## MoSi2(112) surface reaction SiH3N(CH3)2* → SiH2N(CH3)2* + H* (tetragonal structure, Si-terminated slab, 16.9 at./nm² of preadsorbed Si), 1.24 nm² surface supercell
harmonic transition-state theory on RPBE//rev-vdW-DF2 results
remark: the layer has a lower arrangement that the search missed; the surface itself rearranges; the layer rearranges into a lower form than its reference; may be too fast, as any rise to the separated fragments isn't counted
log10 of the reaction probability per collision from the gas (300 °C): -13.7

## rutile TiO2, ruthenium dopant on a titanium site (Ru_Ti), charge 0, spin 1, about D2h symmetry, nucleus: O with 3 Ti at 1.95 to 1.98 Å, 4.08 Å from the atom with the most spin, mean of 8 alike
DD-PBE0 on HSE06 geometries results
isotropic ¹⁷O hyperfine coupling a: -0.25 MHz
axial ¹⁷O hyperfine coupling b (A∥ = a + 2b): -0.33 MHz
quadrupole coupling eQVzz/h of ¹⁷O: 1.45 MHz
net spin on the atom (in its Voronoi cell): 0.003 electrons

## tetragonal (P42/nmc) ZrO2 with Se on 3.12% of the anion sites, stress-free, Zr32O62Se2 cell
r2SCAN+rVV10 results
remark: the tetragonal cell is distorted, and is tetragonal only on average; the cell is held, and may deform if free
effective polar phonon frequency: 203 cm-1

## hydroxylated monoclinic HfO2(-111) with terminal and bridging OH densities of 2.3 and 2.3 nm⁻² respectively, band of the bend of OH bonded to two Hf (the higher in wavenumber of 2 such; 3 modes per cell) at the reacting site before the step O-H* + TiCl4 → O-TiCl3* + HCl, 1.3 nm² supercell
DFT-PBEsol results
remark: not checked against measurements
infrared intensity (per cell, field normal to the surface): 1.4 km/mol